Simulation summary

[HSE06] Pu2Ni2In (space group P4/mbm), (100) surface, 7.1 Å film (remark: not the ground state): work function = 2.93 eV
[HSE06] ordered Mg₀.₆Zn₀.₄ (100) surface (space group Immm, #71), 6.6 Å thick film: work function = 3.90 eV